cubic CoSi₂ (cobalt disilicide) in Fm3̄m (C1 (fluorite) structure, fully relaxed tensile deformation in the [111] direction) was studied in r2SCAN, where its transverse strain ε_⊥ orthogonal to [11̄0] and the load under an applied tensile strain of 1% equals -0.3 %, its transverse strain ε_⊥ orthogonal to [11̄0] and the load under an applied tensile strain of 2.5% equals -0.7 %, its transverse strain ε_⊥ orthogonal to [11̄0] and the load under an applied tensile strain of 5% equals -1.4 %, its transverse strain ε_⊥ orthogonal to [11̄0] and the load under an applied tensile strain of 7.5% equals -2.2 % and its transverse strain ε_⊥ orthogonal to [11̄0] and the load under an applied tensile strain of 8.8% equals -2.6 %.